Simulation summary

formula  case  functional  remark  initial-state indium 1s core-electron binding energy minus its mean value in the film without defects [eV]  initial-state indium 1s core-electron binding energy minus that of the same atom without the defect [eV]
non-crystalline InGaZnO$_{4}$ formed by cooling at 3 kelvin per picosecond  In atom (bonded to 5 O and 1 H; to 6 O without the defect; 2.37 Å from the defect) at interstitial H (charge -1; as H on metal; nearest metals Zn at 1.8 Å, In at 2.0 Å, In at 2.4 Å, Ga at 2.7 Å and Ga at 2.7 Å)  DFT-r2SCAN  not checked against measurements; a learned potential made the glass; usually not the lowest form at this charge; without the cell's charged background, about 0.2 eV higher per unit of positive charge; with the core hole its sign may differ  -0.31  -0.04